First-principles data

Crystal, Symmetry, System, Functional, Remark, Result, measured
ordered Rb0.8Li0.2H, #166, -, PET-MAD-S 1.6+D3(BJ) (machine-learned potential), -, mean atomic volume 21.8 A^3/atom, -
LaPbO2Cl, I4mm, -, DD-r2SCANH, -, theoretical Eg^dir 5.226 eV, -
BaSrLaRuO6, #146, +1.5% uniaxial strain along [11-20], r2SCAN, not the ground state, theoretical band-gap energy 1.06 eV, -
Au2HgSiS3Te, #8, +1.5% biaxial strain in the (001) plane, rev-vdW-DF2, doubtful: the gap is so narrow that the bands may be crossed or inverted, theoretical Eg^dir 0.217 eV, -
Y3Ru2Ni, #123, +1% biaxial strain in the (110) plane, SevenNet-0 (machine-learned potential), without LO-TO splitting, highest-frequency Γ mode without LO–TO splitting 189 1/cm, -
ordered GaP0.75As0.25, #156, -1% biaxial strain in the (11-20) plane, r2SCAN, -, softest optical mode frequency at q = 0 (negative if unstable) 57.98 1/cm, -
Pd2InHf, #65, -, HSE12s, -, theoretical band-gap energy 0.00 eV, "Pd2InHf (Heusler, Fm-3m): band gap 0 eV (a metal, no gap)"
VZr2S6, #162, -, r2SCAN, -, net magnetization 0.11 μB per atom, -